Simulation summary

- silicon carbide in F-43m, substitutional Sc on the Si site at the (111) intrinsic stacking fault, charge -1: r2SCAN (VASP) (remark: not checked against measurements; uncertain by about 0.01 eV from the potential step across the fault) dopant segregation energy at the site closest to the fault plane, taken from the side of the polar fault with the lower dopant energy, negative values meaning segregation is favored -0.153 eV
- gas-phase reaction BMe3(AsH3) → BMe3 + AsH3: ωB97M-V//PBE0-D3(BJ) (remark: this method missed its lab check; a ligand is only loosely held) ΔH_diss(298 K) of the bond 3.8 kJ/mol, ΔG (298 K, 1 bar) -25 kJ/mol, ΔG (500 K, 1 bar) -48 kJ/mol, ΔG (700 K, 1 bar) -71 kJ/mol